ZnSiO3 (space group Ibam, #72) / DD-PBE0 / calculated widest gap near the Fermi level 7.596 eV / calculated gap between filled and empty levels 7.596 eV
MgMn2Cl6 (space group C2/m, #12) / vdW-DF2 (remark: not the ground state) / magnetic moment 1.1 μB/atom
La3RuSn (space group P21/m), (010) surface, 3.6 Å film / HSE06 / work function 2.2 eV
AgZnGaS3 (space group Cm) / PBEsol (remark: doubtful) / hole mass (harmonic mean over directions) 1.054 m_e
CoPdNi2 (space group R3m, #160), (11-20) surface plane, 7.7 Å slab / HSE06 (remark: doubtful: the run may have ended in a false, metastable or unconverged electronic or spin state) / density of states within about 0.2 eV of the Fermi level 0.237 states/eV per atom / spin polarisation near the Fermi level -1.33 % / largest spin moment on one atom 2.211 μB
Pt6Al3In5Si (space group R3) / HSE06 / formation energy -0.7 eV/atom
PtCu5Zn6 (space group Immm, #71) / HSE06 / calculated band gap 0.0 eV
Ga5P2As3 (space group Imm2, #44) / r2SCAN+D3(BJ) / hole mass (harmonic mean over directions) 0.185 m_e
Te2As2Se, Sc substituting for Te in a sheet, 1 in 24 / HISS / net spin moment of the cell 1 μB / largest spin moment on one atom 0.181 μB
YAgSe2 (space group P-42_1m, #113), (100) surface plane, 13.2 Å slab / HSE06 / calculated smallest direct gap 2.264 eV
In8MgSe7 (space group Cm), close pair / MACE-MPA-0 (machine-learned potential) (remark: doubtful: it includes the strain energy of another functional's geometry) / interaction energy of the pair (negative for attraction) -0.713 eV
MgPb3Se2Te2 (space group R3m, #160) / r²SCAN / lattice constant a 4.370 Å / lattice constant c 43.44 Å
MgMoF6 (space group C2/m, #12) / HSE06+D3 / largest spin moment on one atom 1.746 μB
MgScRhZn (space group F-43m, #216), (110) surface plane, 6.8 Å slab / HSE06 (remark: doubtful: it includes the strain energy of another functional's geometry) / surface energy 1.3 J/m2
Co3PtNi2, (001) film, about 10 Å thick, with Fe for the outermost Co / HSE06 / calculated band gap 0.0 eV
HfPd9Bi2 (space group P4/mmm, #123), point defect Bi_Pd⁰ (site 1 of 4), 24-atom host supercell, chemical potentials taken from the elemental phases / rMS-RPBEl (remark: doubtful: it includes the strain energy of another functional's geometry) / formation energy 3.1 eV
Ta4NbMo3 (space group Pmmm, #47), point defect Ta_Nb⁰, cell size N_atoms = 32 / HSE06 / density of states within about 0.4 eV of the Fermi level 0.793 states/eV per atom
Y8SbAs3Te4 (space group R-3m, #166), point defect Y_i⁰, 32-atom host supercell, chemical potentials taken from the elemental phases / r2SCAN+SOC (remark: doubtful: it includes the strain energy of another functional's geometry) / formation energy 4.8 eV
LaPt6Sb (space group P4/mmm, #123) / r²SCAN / lattice constant a 4.159 Å / lattice constant c 8.187 Å / density 16.79 g/cm³ / mean distance to the nearest neighbour 2.857 Å / mean distance from Pt to its 12 nearest neighbours 2.926 Å
Y2CuO4 (space group Cmce, #64), (110) surface plane, 12.3 Å slab / r²SCAN / work function 4.7 eV
TaNb3Ru2 (space group Amm2, #38) / PBEsol / formation energy -0.2 eV/atom
Zn2SnSiN4 (space group Pmn2_1, #31), (010) surface plane, 11.2 Å slab / r²SCAN / surface energy 1.2 J/m2
Sc4MoAl3 (space group I4/mmm, #139), point defect Ti_Sc, 25% Ti substitution / r²SCAN / density of states within about 0.4 eV of the Fermi level 0.455 states/eV per atom
TaTi2O6 (space group P-31m, #162), (11-20) surface plane, 5.0 Å slab / PBEsol+SOC (remark: doubtful: it includes the strain energy of another functional's geometry) / surface energy 1.0 J/m2
Zr2Rh2Au (space group P4/mbm, #127) / PET-OMAD-S (machine-learned potential) / bulk modulus 166 GPa
fcc Co, (111) surface plane, 10.0 Å slab / PBEsol+SOC / density of states within about 0.2 eV of the Fermi level 1.071 states/eV per atom / largest spin moment on one atom 1.704 μB / largest orbital moment on one atom, in size 0.079 μB
Cd5S4Te (space group I-4m2), (100) surface, 8.5 Å film / PET-MAD-S 1.6 (machine-learned potential) / surface energy 0.4 J/m2
LaZrGe (space group I4/mmm, #139), point defect V_Ge⁰, cell size N_atoms = 30 / r²SCAN / density of states within about 0.4 eV of the Fermi level 1.229 states/eV per atom
Na2GeS3 (space group P21/c), O substituting for S (5-fold site), 1 in 12 / MACE-MPA-0+D3(BJ) (machine-learned potential) / substitution energy -1.4 eV
V (space group Im-3m, #229), (111) surface plane, 12.0 Å slab / PBEsol / density of states within about 0.2 eV of the Fermi level 1.624 states/eV per atom
TiGeO4 (space group Pmc21), neutral Ti vacancy, 24-atom cell / PBEsol / net spin moment of the cell 0.000 μB / largest spin moment on one atom 0.580 μB
Cs3IrF6 (space group C2/m, #12), point defect O_i⁰, cell size N_atoms = 30 / HSE03 / calculated widest gap near the Fermi level 1.530 eV / calculated gap between filled and empty levels 1.079 eV / net spin moment of the cell 2 μB